LiLu2NbO6 (space group Pmn21, #31); HSE06 hybrid DFT; theoretical Eg^dir: 5.24 eV; mass per unit volume: 7.08 g/cc